Simulation summary

- Sn-substituted GaSb (F-43m, 1.56% Sn occupancy on the Ga site, 2.7×10²⁰ cm⁻³), ordered neutral dopants, r2SCAN+rVV10 lattice parameters of the pristine host, spin-orbit coupling neglected: TASK on r²SCAN geometries (remark: the same calculation in HSE06 missed its lab check) computed energy gap change of the dopant-free host with an equal number of excess electrons in a homogeneous neutralizing background -0.001 eV
- InN (P63mc) with Ge on 6.25% of the In sites (2.0×10²¹ cm⁻³), periodic array of neutral dopants, at the undoped r2SCAN lattice, no spin-orbit coupling: TASK on r²SCAN geometries (remark: the same calculation in HSE06 missed its lab check) computed energy gap change of the dopant-free host with an equal number of excess electrons in a homogeneous neutralizing background -0.103 eV, upward shift of the absorption onset energy (pristine host, same electron density, uniform neutralising background) 2.265 eV, m*_opt (undoped host + jellium, same electron concentration) 0.525 mₑ, unscreened ω_p of the jellium-compensated pristine host at equal electron concentration 2.29 eV
- cubic SrTiO3 (Pm-3m) with Ce on 6.25% of the Sr sites (1.0×10²¹ cm⁻³), periodic array of neutral dopants, at the undoped r2SCAN lattice, no spin-orbit coupling: LAK on r²SCAN geometries (remark: the same calculation in HSE06 missed its lab check; forms that distort the whole host were lower) computed energy gap change of the dopant-free host with an equal number of excess electrons in a homogeneous neutralizing background 0.090 eV, m*_opt (undoped host + jellium, same electron concentration) 0.772 mₑ, unscreened ω_p of the jellium-compensated pristine host at equal electron concentration 1.37 eV
- CdTe (F-43m) with N on 3.12% of the Te sites (4.5×10²⁰ cm⁻³), periodic array of neutral dopants, at the undoped r2SCAN+rVV10 lattice, no spin-orbit coupling: TASK on r²SCAN geometries (remark: the same calculation in HSE06 missed its lab check) computed ΔE_g (undoped host, same hole density, jellium background) 0.017 eV, absorption-edge blueshift for the pristine host with as many holes and a uniform compensating background 0.257 eV, optical effective mass of the undoped host with the same number of holes in a jellium background 0.622 mₑ, unscreened plasma energy of the pristine host with as many holes and a uniform compensating background charge 1.00 eV
- cubic SrTiO3 (Pm-3m) with a 6.25% La fraction on the Sr sublattice (1.0×10²¹ cm⁻³), periodic dopants in charge state q = 0, undoped lattice parameters from r2SCAN, w/o SOC: TASK on r²SCAN geometries (remark: the same calculation in HSE06 missed its lab check; forms that distort the whole host were lower) computed energy gap change of the dopant-free host with an equal number of excess electrons in a homogeneous neutralizing background 0.101 eV, m*_opt (undoped host + jellium, same electron concentration) 0.763 mₑ, unscreened ω_p of the jellium-compensated pristine host at equal electron concentration 1.38 eV
- GaAlAs2 in the P-4m2 structure with 3.12% substitution of As by Si (6.8×10²⁰ cm⁻³), non-SOC calculation, ordered alloy host at its undoped r2SCAN lattice constants, periodic neutral impurity array: r2SCAN (remark: the same calculation in HSE06 missed its lab check) computed ΔE_g (undoped host, same hole density, jellium background) 0.013 eV, absorption-edge blueshift for the pristine host with as many holes and a uniform compensating background 0.275 eV, optical effective mass of the undoped host with the same number of holes in a jellium background 0.486 mₑ, unscreened plasma energy of the pristine host with as many holes and a uniform compensating background charge 1.39 eV
- GaAlAs2 in the P-4m2 structure with 6.25% substitution of Ga by Si (6.8×10²⁰ cm⁻³), non-SOC calculation, ordered alloy host at its undoped r2SCAN lattice constants, periodic neutral impurity array: r2SCAN (remark: the same calculation in HSE06 missed its lab check) computed energy gap change of the dopant-free host with an equal number of excess electrons in a homogeneous neutralizing background -0.003 eV
- MgZnO2 (Pmc2₁) containing 6.6×10²⁰ cm⁻³ Hf dopants on Mg sites (Hf occupancy of 3.12% of the Mg sites), non-SOC calculation, ordered alloy host at its undoped r2SCAN lattice constants, periodic neutral impurity array: LAK on r²SCAN geometries (remark: the same calculation in HSE06 missed its lab check) computed energy gap change of the dopant-free host with an equal number of excess electrons in a homogeneous neutralizing background -0.011 eV, upward shift of the absorption onset energy (pristine host, same electron density, uniform neutralising background) 1.085 eV, m*_opt (undoped host + jellium, same electron concentration) 0.504 mₑ, unscreened ω_p of the jellium-compensated pristine host at equal electron concentration 1.90 eV
- Si-doped BP (F-43m, 6.25% of P sites substituted, 2.7×10²¹ cm⁻³), periodic dopants in charge state q = 0, undoped lattice parameters from r2SCAN, w/o SOC: HSE06 on r²SCAN geometries (remark: this method missed its lab check) computed ΔE_g (undoped host, same hole density, jellium background) -0.044 eV, optical effective mass of the undoped host with the same number of holes in a jellium background 0.434 mₑ, unscreened plasma energy of the pristine host with as many holes and a uniform compensating background charge 2.92 eV